Ga3AsP2 [P21], Cd substituting for Ga (site 2 of 3), 1 in 12 / DFT-PBEsol / substitution energy E_sub 1.31 eV
NbWS4 [#187], Br_S (next to 3 W), 1/16 substitution / DFT (r2SCAN) (remark: doubtful: it includes the strain energy of another functional's geometry) / substitution energy E_sub 1.21 eV
NiO [#166], Sb_Ni, 1/14 substitution / PW91 (remark: doubtful: it includes the strain energy of another functional's geometry) / substitution energy E_sub 2.04 eV
ThWB4 [#65], Ta_W, 1/4 substitution / r²SCAN+rVV10 (remark: doubtful: it includes the strain energy of another functional's geometry) / substitution energy E_sub -0.81 eV
HfSiO4 [#65], Y_Hf, 1/4 substitution / PET-OMAD-S (machine-learned potential) / substitution energy E_sub 2.82 eV
Zr2CS MAX phase [#194], P_C, 1/8 substitution / DFT-PBE / substitution energy E_sub 0.30 eV
GaAlNP [#25], Zn_Ga, 1/8 substitution / DFT (LDA) / substitution energy E_sub 0.56 eV
ilmenite-type ZnGeO3 [#148], In_Ge, 1/8 substitution / MACE-MPA-0 (machine-learned potential) / substitution energy E_sub 1.76 eV
MgSeO [#146], N_O (site 2 of 2), 1/8 substitution / DFT-PBEsol (remark: doubtful: it includes the strain energy of another functional's geometry) / substitution energy E_sub 3.76 eV
SnSSe [P3m1], P substituting for S (site 2 of 3), 1 in 12 / r²SCAN+D3(BJ) / substitution energy E_sub 2.17 eV
Sr2HfTiO6 [I4/m], K substituting for Sr, 1 in 6 / DFT (LDA) (remark: doubtful: it includes the strain energy of another functional's geometry) / substitution energy E_sub 4.61 eV
Cd3SSeTe [#156], Zn_Cd (site 6 of 6), 1/18 substitution / PET-OMat-S (machine-learned potential) / substitution energy E_sub 0.12 eV
NiSi3P4 [#121], As_Si (site 2 of 2), 1/12 substitution / DFT-PBEsol / substitution energy E_sub 1.54 eV
Hf2SSe3 [Pm], Sb substituting for Se (site 1 of 3), 1 in 12 / revTPSS (remark: doubtful: it includes the strain energy of another functional's geometry) / substitution energy E_sub 2.75 eV
YSc2N3 [#12], S_N (site 2 of 2), 1/15 substitution / DFT-PBEsol (remark: doubtful) / substitution energy E_sub 0.38 eV
LiC [Immm], Al substituting for C, under -1.5% of biaxial strain in the (100) plane, 1 in 16 / revPBE (remark: doubtful: it includes the strain energy of another functional's geometry) / substitution energy E_sub 3.48 eV